Simulation summary

1. Lu-Pd-Al compound LuPdAl (space group P-62m, no. 189): RPBE (remark: not checked against measurements; the lattice has imaginary phonons at 295 K in one or more functionals) Fermi surface area summed over both spins 23.5 Å⁻², mean Fermi velocity 5.25 ×10⁵ m/s, density of states at the Fermi level 0.618 states/(eV atom)
2. polar orthorhombic (Pca21) Hf0.5Zr0.5O2 with Sb on 18.8% of the cation sites and compensating vacancies on 4.69% of the O sites, stress-free, one quasi-random Hf13Zr13Sb6O61 cell, single domain, axis 1 the long one and 3 along the polarization as counted from fluorite: DFT (LDA) (remark: not checked against measurements) piezoelectric constant d33,f of a clamped film (along c) -3.52 pm/V
3. cyclo[C(CH)CHCHCHCH]* on Ni-terminated δ-Ni2Si(100) (b < a < c setting): r²SCAN+rVV10//rev-vdW-DF2 (remark: the same calculation in rev-vdW-DF2 missed its lab check) formation energy (against CH4(g) and H2(g)) 6.72 eV
4. interstitial H in amorphous In-Ga-Zn oxide (In:Ga:Zn = 2:1:1), mean over samples: HISS + transition-state theory with r²SCAN prefactors (remark: a learned potential made the glass; the activation energy is too high, to judge by measurements) log10 of the defect's diffusivity in cm²/s (charge +1, at 100 °C) -19.8, log10 of the defect's diffusivity in cm²/s (charge +1, at 200 °C) -15.9, log10 of the defect's diffusivity in cm²/s (charge +1, at 300 °C) -13.4, log10 of the defect's diffusivity in cm²/s (charge +1, at 400 °C) -11.6
5. H3O⁺-assisted cleavage of the Si–N bond of Si(NHSiH3)2(OH)-NHSiH3 (a Si3N4 model cluster) by HF in water, 3 further explicit waters, etchant at 1 mol/L, its parts already together, associative path: ωB97M-V/SMD//B3LYP-D4 (remark: this method missed its lab check) electronic energy of the reactant complex relative to the separated reactants -58.3 kJ/mol, electronic energy of the first transition state relative to the separated reactants (Si-F forms and 2 H transfers) -44.4 kJ/mol, electronic energy of the first intermediate relative to the separated reactants (adduct) -102.2 kJ/mol, electronic energy of the second transition state relative to the separated reactants (H transfer) -93.1 kJ/mol, electronic energy of the second intermediate relative to the separated reactants (adduct) -114.9 kJ/mol, electronic energy of the third transition state relative to the separated reactants (Si-N breaks) -90.4 kJ/mol
6. monoclinic ZrO2 (space group P21/c), Si on Zr's site next to interstitial H, in its lowest form at each charge: DD-r²SCAN (remark: not checked against measurements) relaxation volume (charge +1, Fermi level at the valence band top) 4.9 Å³, relaxation volume (charge +1, Fermi level at the conduction band bottom) 5.2 Å³, slope of the formation energy with tensile biaxial strain in the (001) plane (charge +1, Fermi level at the valence band top) 113 meV/%, slope of the formation energy with tensile strain under uniaxial stress along [100] (charge +1, Fermi level at the valence band top) 64 meV/%
7. AlN(0001) with three OH and one H2O per four top-layer Al atoms, one on each, etch step *Al + *OH + HF(g) → *Al-F + H2O(g) (HF turning OH into H2O), 1.00 nm² cell: HSE06-D3(BJ)//r²SCAN+rVV10 (remark: not checked against measurements; the polar slab has an unscreened field; the surface is metastable, as it has a lower form) reaction energy (from the separated reactants to the separated products) -0.49 eV, reaction energy (from the separated reactants to the adsorbed products, before desorption) -0.75 eV, desorption energy of the gaseous product 0.26 eV
8. bare Pt(111) slab, one impact of a neutral 4 eV Xe atom, incident at 45° from the normal, on a line that passes 1.69 Å from Pt at the top and 0.41 Å from Pt at the top, slab at 0 K, depths below the host's highest atom, negative above it: r²SCAN molecular dynamics (remark: one trajectory, not a mean) gain in potential energy (at 1.3 fs) -0.06 eV, gain in potential energy (at 27.2 fs) -0.10 eV, gain in potential energy (at 53.7 fs) -0.11 eV, gain in potential energy (at 80.2 fs) -0.03 eV, gain in potential energy (at 107.3 fs) 0.45 eV, gain in potential energy (at 131 fs) 1.38 eV
9. zincblende aluminum phosphide, Sb_Al defect, charge +2, no free-carrier scattering, 1e20 defects/cm³: HSE06 (partly with r²SCAN force constants) + T-matrix and Boltzmann transport (remark: the same calculation in r2SCAN missed its lab check on dopants that give free carriers) mean phonon-defect scattering rate from the mass change alone (1 THz) 0.52 ns⁻¹, mean phonon-defect scattering rate from the mass change alone (1.5 THz) 4.2 ns⁻¹, mean phonon-defect scattering rate from the mass change alone (2 THz) 30 ns⁻¹, mean phonon-defect scattering rate from the mass change alone (3 THz) 200 ns⁻¹, mean phonon-defect scattering rate from the mass change alone (4 THz) 70 ns⁻¹, mean phonon-defect scattering rate from the mass change alone (6 THz) 56 ns⁻¹
10. dried amorphous SiO2, with strained, exposed Si and 1.4 free OH per nm², O atom (in CHO2; bonded to C; accepting an H bond from O) of reacted HCOOH (split into CHO2 (on Si) and H (on O)), coverage 0.69 per nm²: PBEsol ΔSCF on r²SCAN+rVV10 geometries (remark: not checked against measurements; one small patch, and a learned potential made the glass; the surface is metastable, as it has a lower form; other products may be lower) core-level O 1s binding-energy shift (relative to O bonded to C in gaseous HCOOH) -0.15 eV
11. a-In–Ga–Zn–O with cation ratio In:Ga:Zn = 2:1:3, O atom (bonded to 1 In and 3 Zn; 3.92 Å from the defect) at an O vacancy holding one H (charge -1; as H on metal; the missing O was bonded to 2 In and 2 Zn; nearest metals Zn at 1.9 Å, In at 1.9 Å, Zn at 2.3 Å, In at 2.6 Å and Zn at 3.7 Å): DFT (r2SCAN) (remark: not checked against measurements; a learned potential made the glass; it may ionize in a larger cell; metals trap two of the electrons, and in HSE06 such forms are almost never as stable as charge +1; without the cell's charged background, about 0.2 eV higher per unit of positive charge; with the core hole its sign may differ) initial-state O 1s binding-energy shift (relative to its element's mean in the defect-free film) -0.66 eV, initial-state O 1s binding-energy shift (relative to the same atom without the defect) -0.02 eV
12. a-In–Ga–Zn–O with cation ratio In:Ga:Zn = 10:1:1, In atom (bonded to 5 O; 2.56 Å from the defect) at an O vacancy (charge +2; the missing O was bonded to 4 In; nearest metals In at 2.2 Å, In at 2.5 Å, In at 2.6 Å, In at 2.6 Å and In at 3.7 Å): DFT (r2SCAN) (remark: not checked against measurements; a learned potential made the glass; without the cell's charged background, about 0.2 eV higher per unit of positive charge; with the core hole its sign may differ) initial-state In 1s binding-energy shift (relative to its element's mean in the defect-free film) 0.13 eV, initial-state In 1s binding-energy shift (relative to the same atom without the defect) 0.06 eV